With r²SCAN+rVV10, we obtain for TlYbF3 (space group Pm-3m) (remark: the magnetic order is undecided) a maximum local magnetic moment of 0.33 μB, a magnetisation μ0M of 0.04 T, an absolute spin polarisation at the Fermi level of 83 % and an energy advantage of parallel spin alignment over the best alternative arrangement of 2 meV per magnetic atom. With r2SCAN, we obtain for monoclinic KB2F7 (space group P21/c) a density ρ of 2.13 g/cm3, a formation energy ΔEcp relative to the most competing phases of 10 meV atom⁻¹ and an E_coh of 5.08 eV atom⁻¹. With r2SCAN, we obtain for CsEuNb2O7 (space group Pmm2) a net magnetization of 0.55 μB per atom. With PBE, we obtain for half-Heusler MgAuSn a K0 of 67 GPa. Calculations on hexagonal K2PtS2 (space group P-62m) with r²SCAN+rVV10 yield a ΔHf of -1.03 eV atom⁻¹. Calculations on orthorhombic Ba2CoPtO6 (space group Amm2) with r²SCAN+U yield a ΔHf of -1.82 eV atom⁻¹. Calculations on cubic Co2TiTl (space group Fm-3m) with the learned potential PET-OMATPES, at its own relaxed structure and not DFT's yield a MLIP-relaxed volume of 14.27 Å³/atom, a formation energy from a machine learning potential at its own optimized geometries of 0.015 eV atom⁻¹ and a machine-learned force field energy above the hull of competing phases at MLFF-optimised geometries of 225 meV atom⁻¹. Calculations on Cs2HfF6 (space group Fm-3m) with HSE06 yield a calculated min. direct gap of 9.20 eV, a density ρ of 4.45 g/cm3 and a formation energy ΔEcp relative to the most competing phases of 22 meV atom⁻¹. Calculations on monoclinic Al2V6O9 (space group C2/m) with r²SCAN+U yield an average volume per atom of 9.8 Å³/atom. Calculations on tetragonal CeYBi (space group I4/mmm) with PBE yield a net magnetization of 0.00 μB per atom. With HSE06, we obtain for orthorhombic MgCdSe2 (space group Cmmm) a calculated E_gap of 2.58 eV. Calculations on orthorhombic ScIrB2 (space group Pnma) with r2SCAN yield a net magnetization of 0.00 μB per atom. Calculations on monoclinic CoFe(OH)4 (space group C2/m) with r²SCAN+rVV10 yield a calculated E_gap of 0.60 eV. With PBE, we obtain for orthorhombic LaVSe3 (space group Cmcm) a density ρ of 6.12 g/cm3, a formation energy ΔEcp relative to the most competing phases of 189 meV atom⁻¹, an E_coh of 4.69 eV atom⁻¹ and a D(EF) of 0.64 per eV per atom. Calculations on monoclinic Cs2Pd3Se5 (space group Cm) with HSEsol yield a calculated min. direct gap of 1.84 eV, a density ρ of 5.28 g/cm3 and a formation energy ΔEcp relative to the most competing phases of 79 meV atom⁻¹. Calculations on monoclinic ZnB2O4 (zinc metaborate) (space group C2) with HSE06 yield a calculated min. direct gap of 5.87 eV, a density ρ of 3.64 g/cm3 and a formation energy ΔEcp relative to the most competing phases of 91 meV atom⁻¹. Experimentally, ZnB2O4 (phase not stated) has a density of 4.2 g/cm³ (single crystal). Calculations on hexagonal Hf2Mo3Re (space group P63/mmc) with r2SCAN yield a calculated E_gap of 0.00 eV. With r²SCAN+D4, we obtain for hexagonal HfNbI6 (space group P-62m) a maximum local magnetic moment of 1.50 μB, a magnetisation μ0M of 0.08 T, an absolute spin polarisation at the Fermi level of 100 % and an energy advantage of parallel spin alignment over the best alternative arrangement of 26 meV per magnetic atom. With PBE, we obtain for hexagonal Gd2CSe (space group P63/mmc) a maximum local magnetic moment of 6.89 μB, a magnetisation μ0M of 1.93 T, an absolute spin polarisation at the Fermi level of 100 % and an energy advantage of parallel spin alignment over the best alternative arrangement of 1 meV per magnetic atom. Calculations on triclinic LiFe5O8 (lithium pentaferrite) (space group P1) with r2SCAN yield a ΔHf of -1.65 eV atom⁻¹. Calculations on cubic LuRu2 (111) (space group Fd-3m) with r2SCAN yield a work function of 2.89 eV. With r²SCAN+D4, we obtain for monoclinic ZrNbTe4 (space group P2/m) an average volume per atom of 29.1 Å³/atom. With PBE, we obtain for rhodochrosite (manganous carbonate) a net magnetization of 0.00 μB per atom. Calculations on FrRbI2 (space group R-3m) with r²SCAN+rVV10 yield a density ρ of 4.33 g/cm3 and a formation energy ΔEcp relative to the most competing phases of 32 meV atom⁻¹. Calculations on orthorhombic Pb2AuBr3F2 (space group Cmcm) with r²SCAN+rVV10 yield a density ρ of 7.70 g/cm3, a formation energy ΔEcp relative to the most competing phases of 37 meV atom⁻¹ and an E_coh of 3.43 eV atom⁻¹. Calculations on cubic Cs2RbRhF6 (space group Fm-3m) with r2SCAN yield a ΔHf of -2.64 eV atom⁻¹. Calculations on monoclinic Li2NiO3 (space group C2/m) with r²SCAN+U yield a calculated min. direct gap of 1.93 eV. With r2SCAN, we obtain for tetragonal SiO(SO4) (space group I422) a calculated E_gap of 6.34 eV. With r2SCAN, we obtain for LaTa7N2 (space group P4/mmm) a G-modulus of 55 GPa and an elastic modulus of 149 GPa. Calculations on monoclinic Rb6K3Rh2O9 (space group C2/m) with r2SCAN yield a maximum local magnetic moment of 1.29 μB, a magnetisation μ0M of 0.00 T and an energy advantage of parallel spin alignment over the best alternative arrangement of -26 meV per magnetic atom. Calculations on MnFeRh2 (space group Fm-3m) with r2SCAN yield a K0 of 201 GPa. Calculations on Pb3TeI4 (space group P-3m1) with r²SCAN+rVV10 yield an average volume per atom of 40.4 Å³/atom.